Computed values

With r2SCAN, we obtain for AsMg2O7P (Cm) an E(VB) − E(VB−1) of 0.23 eV.